r2SCAN+rVV10//rev-vdW-DF2 run on decomposition of surface-bound cyclo[C(C(C)(CH2))CCC(CH3)(O)CHCH] to adsorbed cyclo[C(C(C)(CH))CCC(CH3)(O)CHCH] and adsorbed H over Ru(10-11) (remark: not checked against measurements) finished: energy of reaction with all species adsorbed separately = -0.01 eV
rev-vdW-DF2 run on the reaction Si2H6* + F* → SiH3SiH2* + HF* on Mo(111) (remark: not checked against measurements) finished: energy of reaction with all species adsorbed separately = -0.06 eV